Computed values

Calculations on the reaction O-H* + Sn(hmds)2 → O-Sn(hmds)* + SiMe3(NHSiMe3) (first ligand exchange; hmds = bis(trimethylsilyl)amido) on hydroxylated rutile SnO2 (110) surface with terminal and bridging OH densities of 4.7 and 4.7 nm⁻² respectively (1.29 nm² cell) with HSE06-D3(BJ)//r2SCAN+rVV10 (remark: r2SCAN+rVV10 missed its lab check on barriers; other bonds change too; sensitive to the slab's thickness; the path ends above the lowest product, and the step's own rise may be far lower) yield an overall barrier (largest rise from any state to a later one, desorption included) of 1.04 eV. With a mean-field microkinetic model on rev-vdW-DF2 (worse than guessing on published processes), we obtain for thermal ALD of TiSi2 on Si/Ti-terminated C54-TiSi2(131) (axes a < b < c) from Ti(CH3)2Cp2, then SiHCl3, then H2 (doses: 10 Pa for 2 s then 100 Pa for 10 s then 100 Pa for 10 s, with 5 s purges) (remark: this model missed its lab check; the model has no sink for the precursor's carbon, so any that stays limits growth; some by-products' volatility is assumed; no growth of TiSi2, with solid C favoured; that may be false, as this functional puts deposition too far uphill) a net Si growth per cycle (100 °C) of 0.020 atoms/nm² and a net Ti growth per cycle (100 °C) of 0.00 atoms/nm².